Computed values

PBEsol predicts that a neutral Ni vacancy in orthorhombic CoNiB (space group Fmmm) (24-atom simulation cell, -2.4% equibiaxial strain parallel to (100), a {001} plane of the underlying tetragonal lattice) has a density of states within about 0.4 eV of the Fermi level of 0.866 states/eV per atom, a spin polarisation near the Fermi level of -18.13 % and a largest spin moment on one atom of 0.646 μB.

PBE+D3 gives a sheet of In3AlGa2S6 (remark: doubtful: it includes the strain energy of another functional's geometry) a formation energy of -0.64 eV per atom.

PBE+D3(BJ) predicts that a 2D form of monoclinic HfZrSe3Te (space group Pm) (N = 2 layers) has a mean distance to the nearest neighbour of 2.703 Å, a height between the outermost atoms of 9.746 Å and a mean spacing of the layers of 6.292 Å.

PBEsol predicts that Si incorporated on the As sublattice in triclinic CsKAs2F12 (space group P-1) (with 25% silicon) has a calculated widest gap near the Fermi level of 5.272 eV and a calculated gap between filled and empty levels of 0.084 eV.

Stillinger-Weber (force field) gives the (10-10) surface of wurtzite GaN (space group P63mc) (5.6 Å film) a surface energy of 2.09 J/m².

r²SCAN+rVV10 gives the (001) surface of In (space group Im-3m) (11.2 Å film) a work function of 3.98 eV. In the lab, In (I4/mmm) shows a work function of 4.02 eV.

PBE gives ε-FeSi-type nickel monosilicide a formation energy of -0.41 eV per atom. As measured, NiSi (Pnma) has a formation enthalpy of -85.3 kJ/mol (298 K).

PBEsol gives a neutral Ge-on-Si antisite (site 4 of 5) in SnSi5Ge6 (space group Pm) (24-atom cell, from the pure elements) (remark: doubtful: it includes the strain energy of another functional's geometry) a formation energy of -0.04 eV.